Simulation summary

Crystal & Symmetry & Case & Functional & Remark & Result \\
\hline
ordered MgSn0.5Si0.5N2 & I-4 & - & Kwant, on bands from HSE06 with spin-orbit coupling & or less, for an indirect gap, without phonons & peak forward tunnelling current -6 log₁₀ of A/cm² \\
BiSbS3 & Pnma & - & Kwant, on bands from HSE06 with spin-orbit coupling & or less, for an indirect gap, without phonons & peak forward tunnelling current -6 log₁₀ of A/cm² \\
CuInGeS4 & I-4 & - & Kwant, on bands from HSE06 with spin-orbit coupling & - & peak forward tunnelling current -0.5 log₁₀ of A/cm²; tunnelling resistance at zero bias -1.2 log₁₀ of Ω cm²; tunnelling current at a reverse bias of 0.3 V 1.9 log₁₀ of A/cm² \\
ordered Mg0.5Zn0.5S & P-4m2 & - & Kwant, on bands from HSE06 with spin-orbit coupling & or less & peak forward tunnelling current -6 log₁₀ of A/cm² \\
CsCu5S3 & Pmma & - & Kwant, on bands from HSE06 with spin-orbit coupling & - & peak forward tunnelling current -1.08 log₁₀ of A/cm²; tunnelling resistance at zero bias -1.3 log₁₀ of Ω cm²; tunnelling current at a reverse bias of 0.3 V 3.3 log₁₀ of A/cm² \\
RbCuO & I4/mmm & - & Kwant, on bands from HSE06 with spin-orbit coupling & or less & peak forward tunnelling current -6 log₁₀ of A/cm² \\
RbCuBr2 & C2/c & donors: 10, acceptors: 10, bias: 0.3 & Kwant, on bands from HSE06 with spin-orbit coupling & or less & peak forward tunnelling current -6 log₁₀ of A/cm² \\
chalcopyrite BeSnP2 & - & - & Kwant, on bands from HSE06 with spin-orbit coupling & for an indirect gap, without phonons & peak forward tunnelling current -5.7 log₁₀ of A/cm²; tunnelling resistance at zero bias 3 log₁₀ of Ω cm²; tunnelling current at a reverse bias of 0.3 V 0.25 log₁₀ of A/cm² \\
CuCdGaS3 & Cm & - & Kwant, on bands from HSE06 with spin-orbit coupling & - & peak forward tunnelling current 0.9 log₁₀ of A/cm²; tunnelling resistance at zero bias -2.7 log₁₀ of Ω cm²; tunnelling current at a reverse bias of 0.3 V 3.45 log₁₀ of A/cm² \\
CuZn3InS5 & P1 & - & Kwant, on bands from HSE06 with spin-orbit coupling & - & peak forward tunnelling current 1.1 log₁₀ of A/cm²; tunnelling resistance at zero bias -2.7 log₁₀ of Ω cm²; tunnelling current at a reverse bias of 0.3 V 3.1 log₁₀ of A/cm² \\
Mg2VN3 & Cmc2_1 & - & Kwant, on bands from HSE06 with spin-orbit coupling & or less, for an indirect gap, without phonons & peak forward tunnelling current -6 log₁₀ of A/cm²; tunnelling current at a reverse bias of 0.3 V -6 log₁₀ of A/cm² \\
ZnBe2Te3 & Cc & - & Kwant, on bands from HSE06 with spin-orbit coupling & or less, for an indirect gap, without phonons & peak forward tunnelling current -6 log₁₀ of A/cm² \\
KMgP & P4/nmm & - & Kwant, on bands from HSE06 with spin-orbit coupling & - & peak forward tunnelling current -5.3 log₁₀ of A/cm²; tunnelling resistance at zero bias 3.2 log₁₀ of Ω cm²; tunnelling current at a reverse bias of 0.3 V -1.17 log₁₀ of A/cm² \\
Cu3Mg2SbO6 & R-3c & - & Kwant, on bands from HSE06 with spin-orbit coupling & or less & peak forward tunnelling current -6 log₁₀ of A/cm² \\
chalcopyrite ZnGeP2 & I-42d & - & Kwant, on bands from HSE06 with spin-orbit coupling & or less, for an indirect gap, without phonons & peak forward tunnelling current -6 log₁₀ of A/cm² \\
half-Heusler hafnium nickel stannide & F-43m & - & Kwant, on bands from HSE06 with spin-orbit coupling & for an indirect gap, without phonons & peak forward tunnelling current -5.2 log₁₀ of A/cm²; tunnelling resistance at zero bias 3.11 log₁₀ of Ω cm²; tunnelling current at a reverse bias of 0.3 V -1.4 log₁₀ of A/cm² \\
CuIn2Se3I & Cm & - & Kwant, on bands from HSE06 with spin-orbit coupling & - & peak forward tunnelling current 4.08 log₁₀ of A/cm²; tunnelling resistance at zero bias -5.5 log₁₀ of Ω cm²; tunnelling current at a reverse bias of 0.3 V 5.7 log₁₀ of A/cm² \\
alpha-Ga2O3 & R-3c & - & Kwant, on bands from HSE06 with spin-orbit coupling & or less, for an indirect gap, without phonons & peak forward tunnelling current -6 log₁₀ of A/cm²; tunnelling current at a reverse bias of 0.3 V -6 log₁₀ of A/cm² \\
ZnInAsSe & R3m & - & Kwant, on bands from HSE06 with spin-orbit coupling & - & peak forward tunnelling current 4.8 log₁₀ of A/cm²; tunnelling resistance at zero bias -6.1 log₁₀ of Ω cm²; tunnelling current at a reverse bias of 0.3 V 5.96 log₁₀ of A/cm² \\
rutile SnO2 & P42/mnm & - & Kwant, on bands from HSE06 with spin-orbit coupling & or less & peak forward tunnelling current -6 log₁₀ of A/cm²; tunnelling current at a reverse bias of 0.3 V -6 log₁₀ of A/cm² \\
chalcopyrite silver gallium ditelluride & - & - & Kwant, on bands from HSE06 with spin-orbit coupling & - & peak forward tunnelling current 5.4 log₁₀ of A/cm²; tunnelling resistance at zero bias -6.56 log₁₀ of Ω cm²; tunnelling current at a reverse bias of 0.3 V 6.3 log₁₀ of A/cm² \\
ilmenite sodium bismuthate(V) & R-3 & - & Kwant, on bands from HSE06 with spin-orbit coupling & or less, for an indirect gap, without phonons & peak forward tunnelling current -6 log₁₀ of A/cm² \\
Hg2BeTe3 & Cmc2_1 & - & Kwant, on bands from HSE06 with spin-orbit coupling & - & peak forward tunnelling current 4.2 log₁₀ of A/cm²; tunnelling resistance at zero bias -5.6 log₁₀ of Ω cm²; tunnelling current at a reverse bias of 0.3 V 5.55 log₁₀ of A/cm² \\
defect chalcopyrite zinc gallium sulfide & - & - & Kwant, on bands from HSE06 with spin-orbit coupling & - & peak forward tunnelling current -3.6 log₁₀ of A/cm²; tunnelling resistance at zero bias 1.94 log₁₀ of Ω cm²; tunnelling current at a reverse bias of 0.3 V -1.2 log₁₀ of A/cm² \\